First-principles data

r2SCAN+U run on SrMgV(PO4)2 in P-1, #2 finished: modulus of the magnesium nuclear quadrupole coupling e²Qq/h = 9.79 MHz, highest Mg NQR frequency = 2.86 MHz, V-site V_zz = 2.76 ×10²¹ V/m², asymmetry parameter of the electric field gradient at V = 0.52, modulus of the vanadium nuclear quadrupole coupling e²Qq/h = 3.48 MHz, highest V NQR frequency = 0.723 MHz
r²SCAN run on HfTi2PtN in P4/mmm, #123 finished: modulus of the titanium nuclear quadrupole coupling e²Qq/h = 51.0 MHz, highest Ti NQR frequency = 10.9 MHz, N-site V_zz = 0.25 ×10²¹ V/m², asymmetry parameter of the electric field gradient at N = 0.00, modulus of the nitrogen nuclear quadrupole coupling e²Qq/h = 0.126 MHz, highest N NQR frequency = 0.094 MHz
r²SCAN run on BiSF in P63mc, #186 finished: modulus of the sulfur nuclear quadrupole coupling e²Qq/h = 3.52 MHz, highest S NQR frequency = 1.76 MHz, F-site V_zz = -4.68 ×10²¹ V/m², asymmetry parameter of the electric field gradient at F = 0.00
r²SCAN run on Mn6Ge2N in P-4m2, #115 finished: modulus of the nitrogen nuclear quadrupole coupling e²Qq/h = 0.205 MHz, highest N NQR frequency = 0.154 MHz
r2SCAN+rVV10 run on Cs2KPb2Cl7 in I4/mmm, #139 finished: modulus of the potassium nuclear quadrupole coupling e²Qq/h = 0.377 MHz, highest K NQR frequency = 0.188 MHz, Pb-site V_zz = -4.53 ×10²¹ V/m², asymmetry parameter of the electric field gradient at Pb = 0.00
r²SCAN run on SrPd4Pt2 in I4/mmm, #139 finished: modulus of the palladium nuclear quadrupole coupling e²Qq/h = 66.3 MHz, highest Pd NQR frequency = 17.6 MHz
r2SCAN+U run on BaAcCrO4 in I4mm, #107 finished: modulus of the chromium nuclear quadrupole coupling e²Qq/h = 4.33 MHz, highest Cr NQR frequency = 2.17 MHz, Ac-site V_zz = -17.2 ×10²¹ V/m², asymmetry parameter of the electric field gradient at Ac = 0.00
r2SCAN+U run on Mg(VO)2(PO4)2 in C2/m, #12 finished: modulus of the vanadium nuclear quadrupole coupling e²Qq/h = 13.9 MHz, highest V NQR frequency = 2.98 MHz, P-site V_zz = 1.93 ×10²¹ V/m², asymmetry parameter of the electric field gradient at P = 0.30
r2SCAN+rVV10 run on NaGaGeTe3 in Cmcm, #63 finished: modulus of the gallium nuclear quadrupole coupling e²Qq/h = 19.4 MHz, highest Ga NQR frequency = 10.2 MHz, Ge-site V_zz = 3.07 ×10²¹ V/m², asymmetry parameter of the electric field gradient at Ge = 0.22, modulus of the germanium nuclear quadrupole coupling e²Qq/h = 14.6 MHz, highest Ge NQR frequency = 2.42 MHz
r2SCAN+U run on Rb2CrPu3O12 in C2/m, #12 finished: modulus of the chromium nuclear quadrupole coupling e²Qq/h = 8.05 MHz, highest Cr NQR frequency = 4.10 MHz
r²SCAN run on Ag5ZnGa2 in Pbam finished: modulus of the gallium nuclear quadrupole coupling e²Qq/h = 3.43 MHz, highest Ga NQR frequency = 1.77 MHz
r²SCAN run on t-zirconium oxide finished: modulus of the oxygen nuclear quadrupole coupling e²Qq/h = 0.533 MHz, highest O NQR frequency = 0.160 MHz
r²SCAN run on Ca2Ir4PtB4 in Fmmm, #69 finished: modulus of the boron nuclear quadrupole coupling e²Qq/h = 0.829 MHz, highest B NQR frequency = 0.427 MHz
r²SCAN run on ScMn2Al10 in Cmcm, #63 finished: modulus of the manganese nuclear quadrupole coupling e²Qq/h = 9.51 MHz, highest Mn NQR frequency = 2.54 MHz
r2SCAN+rVV10 run on CsMnThS3 in Cmcm, #63 finished: modulus of the manganese nuclear quadrupole coupling e²Qq/h = 43.6 MHz, highest Mn NQR frequency = 11.6 MHz, Th-site V_zz = 18.8 ×10²¹ V/m², asymmetry parameter of the electric field gradient at Th = 0.50, modulus of the thorium nuclear quadrupole coupling e²Qq/h = 1411 MHz, highest Th NQR frequency = 405 MHz
r2SCAN+rVV10 run on RbErS2 in R-3m, #166 finished: modulus of the sulfur nuclear quadrupole coupling e²Qq/h = 0.291 MHz, highest S NQR frequency = 0.145 MHz
r²SCAN run on Nb4AlSb2 in I4/mcm, #140 finished: modulus of the aluminum nuclear quadrupole coupling e²Qq/h = 3.19 MHz, highest Al NQR frequency = 0.956 MHz, Sb-site V_zz = 6.88 ×10²¹ V/m², asymmetry parameter of the electric field gradient at Sb = 0.46, modulus of the antimony nuclear quadrupole coupling e²Qq/h = 90.4 MHz, highest Sb NQR frequency = 26.1 MHz
r2SCAN+rVV10 run on C6H17BClN in P21 finished: modulus of the nitrogen nuclear quadrupole coupling e²Qq/h = 2.15 MHz, highest N NQR frequency = 1.63 MHz, Cl-site V_zz = 18.7 ×10²¹ V/m², asymmetry parameter of the electric field gradient at Cl = 0.12, modulus of the chlorine nuclear quadrupole coupling e²Qq/h = 37.0 MHz, highest Cl NQR frequency = 18.6 MHz
r2SCAN+rVV10 run on C18N2S2Br2F10 in P21/c, #14 finished: modulus of the sulfur nuclear quadrupole coupling e²Qq/h = 27.5 MHz, highest S NQR frequency = 14.5 MHz, Br-site V_zz = 82.7 ×10²¹ V/m², asymmetry parameter of the electric field gradient at Br = 0.09, modulus of the bromine nuclear quadrupole coupling e²Qq/h = 617 MHz, highest Br NQR frequency = 309 MHz
r2SCAN+rVV10 run on BaInSb in Pnma finished: modulus of the indium nuclear quadrupole coupling e²Qq/h = 185 MHz, highest In NQR frequency = 30.5 MHz, Sb-site V_zz = 28.1 ×10²¹ V/m², asymmetry parameter of the electric field gradient at Sb = 0.42, modulus of the antimony nuclear quadrupole coupling e²Qq/h = 370 MHz, highest Sb NQR frequency = 107 MHz
r²SCAN run on MnCu2Au2 in C2/m, #12 finished: modulus of the copper nuclear quadrupole coupling e²Qq/h = 4.58 MHz, highest Cu NQR frequency = 2.59 MHz
r²SCAN run on BaPt4B4 in I4/m finished: modulus of the boron nuclear quadrupole coupling e²Qq/h = 1.01 MHz, highest B NQR frequency = 0.579 MHz
r2SCAN+rVV10 run on CsKMg2P2 in P4mm, #99 finished: modulus of the potassium nuclear quadrupole coupling e²Qq/h = 2.57 MHz, highest K NQR frequency = 1.28 MHz, Mg-site V_zz = 0.76 ×10²¹ V/m², asymmetry parameter of the electric field gradient at Mg = 0.43, modulus of the magnesium nuclear quadrupole coupling e²Qq/h = 3.64 MHz, highest Mg NQR frequency = 1.06 MHz
r²SCAN run on Sr2MnPt4Sb3 in P-4m2 finished: modulus of the manganese nuclear quadrupole coupling e²Qq/h = 25.6 MHz, highest Mn NQR frequency = 7.69 MHz
r2SCAN+U run on CsCaUI6 in P-31c, #163 finished: modulus of the calcium nuclear quadrupole coupling e²Qq/h = 0.174 MHz, highest Ca NQR frequency = 0.037 MHz, I-site V_zz = -11.9 ×10²¹ V/m², asymmetry parameter of the electric field gradient at I = 0.42, modulus of the iodine nuclear quadrupole coupling e²Qq/h = 198 MHz, highest I NQR frequency = 57.4 MHz
r²SCAN run on CuCrZrS4 in Imma, #74 finished: modulus of the chromium nuclear quadrupole coupling e²Qq/h = 4.48 MHz, highest Cr NQR frequency = 2.39 MHz, Zr-site V_zz = 1.54 ×10²¹ V/m², asymmetry parameter of the electric field gradient at Zr = 0.45, modulus of the zirconium nuclear quadrupole coupling e²Qq/h = 6.55 MHz, highest Zr NQR frequency = 1.90 MHz
r²SCAN run on Sr2NiPt4Si3 in P-4m2, #115 finished: modulus of the nickel nuclear quadrupole coupling e²Qq/h = 12.6 MHz, highest Ni NQR frequency = 6.61 MHz
r2SCAN+U run on CsBiCuF6 in P1 finished: modulus of the bismuth nuclear quadrupole coupling e²Qq/h = 233 MHz, highest Bi NQR frequency = 38.6 MHz, Cu-site V_zz = -21.1 ×10²¹ V/m², asymmetry parameter of the electric field gradient at Cu = 0.02, modulus of the copper nuclear quadrupole coupling e²Qq/h = 112 MHz, highest Cu NQR frequency = 56.1 MHz
r²SCAN run on Sr2PdIn7 in P-4m2, #115 finished: modulus of the palladium nuclear quadrupole coupling e²Qq/h = 20.6 MHz, highest Pd NQR frequency = 6.18 MHz
r2SCAN+U run on CrOF in P21/c, #14 finished: modulus of the oxygen nuclear quadrupole coupling e²Qq/h = 5.16 MHz, highest O NQR frequency = 1.52 MHz, F-site V_zz = -8.72 ×10²¹ V/m², asymmetry parameter of the electric field gradient at F = 0.48
r²SCAN run on Zr6Sb2N in C2/m finished: modulus of the nitrogen nuclear quadrupole coupling e²Qq/h = 0.506 MHz, highest N NQR frequency = 0.433 MHz
r²SCAN run on LaCoAg in C2/m finished: modulus of the cobalt nuclear quadrupole coupling e²Qq/h = 50.6 MHz, highest Co NQR frequency = 10.4 MHz, Ag-site V_zz = -9.94 ×10²¹ V/m², asymmetry parameter of the electric field gradient at Ag = 0.50